atomic H adsorbed on Rh(111) precovered with 2.5 (EtCp) per nm², 1.57 nm² cell by optB88-vdW//rev-vdW-DF2 (remark: the same calculation in rev-vdW-DF2 missed its lab check on clean surfaces; the clean surface's cell may differ in width) → ΔE_ads relative to the clean surface (positive = weaker adsorption) 0.12 eV
beta-gallium sesquioxide, phosphorus atom occupying an oxygen lattice site (PO), q = +1, 3-fold coordinated O site, host O–Ga bond lengths 1.84–1.94 Å by DFT (r2SCAN) (remark: such values missed their lab check) → O 1s binding energy shift relative to defect-free bulk in the initial-state approximation (single atom 3.4 Å from the defect centre) 0.61 eV, O 1s binding energy shift relative to defect-free bulk in the initial-state approximation (single atom 3.9 Å from the defect centre) 0.56 eV, O 1s binding energy shift relative to defect-free bulk in the initial-state approximation (single atom 4.6 Å from the defect centre) 0.52 eV
reaction Ta((CH3)3CN)(N(CH3)2)3(g) + 9/2 [AlH(CH3)2]2(g) → Al3Ta(s) + 6 Al(CH3)3(g) + (CH3)3CNH2(g) + 3 CH3NCH2(g) + 5 H2(g) by r2SCAN+rVV10//rev-vdW-DF2 (remark: this method missed its lab check, putting depositions too far uphill) → reaction energy without zero-point or thermal corrections 6.37 eV, Gibbs free energy change at 200 °C for gaseous reactants and products each at 1 bar -0.79 eV, Gibbs free energy change at 300 °C for gaseous reactants and products each at 1 bar -2.13 eV, Gibbs free energy change at 400 °C for gaseous reactants and products each at 1 bar -3.48 eV
Nb3Se4 (P63/m), at the r2SCAN equilibrium geometry by r2SCAN + spin-orbit coupling + Boltzmann transport with a constant mean free path (remark: not checked against measurements) → [ρ(B) − ρ(0)]/ρ(0) (orbital, B ⊥ J, mean of three axes, Bλ = 100 T nm) 1.3 %, [ρ(B) − ρ(0)]/ρ(0) (orbital, B ⊥ J, mean of three axes, Bλ = 1000 T nm) 54 %, orbital contribution to the longitudinal magnetoresistance at Bλ = 100 T nm, averaged over x, y and z 0.72 %, orbital contribution to the longitudinal magnetoresistance at Bλ = 1000 T nm, averaged over x, y and z 26 %
surface-fluorinated rutile SnO2(110) (4.7 F_t and 4.7 F_br per nm²), surface O atom (bonded to 3 Sn; 3.3 Å below the surface's top heavy atom; one of 6 alike) by r2SCAN ΔSCF on r2SCAN+rVV10 geometries (remark: its lab check passed, but had no case like this) → vacuum-referenced O 1s core-level binding energy calibrated against one experimental peak 538.97 eV, O 1s BE shift from the substrate signal 0.32 eV, O 1s initial-state shift vs. the substrate line 0.15 eV, final-state (screening) contribution to the O 1s binding energy shift from the substrate line 0.17 eV
Mo(110) (clean surface), tricarbonyl(1,3-cyclohexadiene)ruthenium adsorbed, 1.12 nm² periodic slab model by transition-state theory on optB88-vdW//r2SCAN+rVV10 (remark: not checked against measurements) → Arrhenius activation energy of molecular desorption at 250 °C 4.87 eV, log10(k_des/s⁻¹) for molecular desorption at 150 °C -36.6, log10(k_des/s⁻¹) for molecular desorption at 250 °C -25.5, log10(k_des/s⁻¹) for molecular desorption at 350 °C -18.0, log10(k_des/s⁻¹) for molecular desorption at 450 °C -12.6
the reaction SiBrCl3* → SiBrCl2* + Cl* on Si-terminated TaSi2(10-12) by optB88-vdW//rev-vdW-DF2 (remark: the same calculation in rev-vdW-DF2 missed its lab check) → Ea from the adsorbed reactant 0.51 eV, transition-state level on the energy profile, with the gas-phase reactant as zero -0.05 eV
tantalum heminitride (P-3m1), O randomly substituted for N, 3.0 defects per 100 lattice sites, i.e. 9% of the N sublattice by r2SCAN on PBEsol geometries → density of states at the Fermi level 0.40 states/(eV atom)
gas-phase reaction SiH3(nBu) → SiH2 + butane by ωB97M-V//PBE0-D3(BJ) → reaction enthalpy ΔHr at T = 298 K 218.2 kJ/mol, free energy change ΔG for the reaction at 298 K, 1 bar 174 kJ/mol, free energy change ΔG for the reaction at 500 K, 1 bar 143 kJ/mol, free energy change ΔG for the reaction at 700 K, 1 bar 112 kJ/mol
zinc-blende AlAs (F-43m), F on As's site, neutral, F relaxed off the site, like an interstitial beside a vacancy by hybrid DFT (HSE06) → on-site IFC of F (softest axis) 2.4 eV/Å², on-site IFC of F (intermediate axis) 3.1 eV/Å², on-site force constant of F along the stiffest direction 9.0 eV/Å²
elemental silicon, fluorine–gold defect pair (F_{i}–Au_{Si}), net charge 0, S = 1 spin state, roughly Cs-symmetric by r2SCAN on HSE06 geometries (remark: the ground state is unsure) → net spin magnetization summed over all Au sites 0.25 electrons, net spin magnetization summed over all F sites 0.02 electrons, net spin magnetization summed over all Si sites 1.73 electrons
aqueous-phase reaction SiH(GeH3)2-SiH3 + HF2⁻ (Si–Si cleavage, SiGe cluster model), 3 additional explicit H₂O, etchant at 1 mol L⁻¹, alternative pathway (direct, no adduct) rather than the lowest found by ωB97M-V/C-PCM//B3LYP-D4 (remark: this method missed its lab check) → ΔG‡(25 °C, largest rise from reactants or any earlier minimum) 125.5 kJ/mol
F-loss channel forming RuF2(NH2)⁻ in DEA to gaseous RuF3(NH2) by r2SCAN-D4//ωB97X-D3(BJ) (remark: not checked against measurements; a ground state's spin is unsure) → thermochemical threshold at 0 K 2.12 eV
adsorbate-free W(110), one impact of a neutral 50 eV Ar atom, normal incidence, aimed 0.1 Å from the topmost W atom, impact parameters 0.10 Å to top-layer W and 1.48 Å to W lying 2.1 Å below the top, slab temperature 0 K, depth measured from the topmost host atom (negative above it) by r2SCAN molecular dynamics (remark: one trajectory, not a mean) → instantaneous depth of the bombarding particle 27.1 fs into the trajectory -1.51 angstrom, instantaneous depth of the bombarding particle 33.6 fs into the trajectory -2.16 angstrom, instantaneous depth of the bombarding particle 39.7 fs into the trajectory -2.80 angstrom, instantaneous depth of the bombarding particle 45.8 fs into the trajectory -3.43 angstrom, instantaneous depth of the bombarding particle 51.8 fs into the trajectory -4.07 angstrom
amorphous In-Zn mixed oxide with a molar In-to-Zn ratio of 2:1, O atom (bonded to 3 In and 1 Zn at 1.96 to 2.56 Å), no defects, quench #2 by LAK on r2SCAN geometries (remark: such values missed their lab check; a learned potential made the glass) → ¹⁷O quadrupolar coupling constant C_Q 2.08 MHz
Hf0.5Zr0.5O2 (polar orthorhombic, No. 29) doped with Sc on 6.25% of cation sites and F on 3.12% of anion sites, unstressed, disorder represented by a single Hf15Zr15Sc2O62F2 quasirandom cell by r2SCAN+rVV10 (remark: not checked against measurements) → mean high-frequency relative permittivity 4.82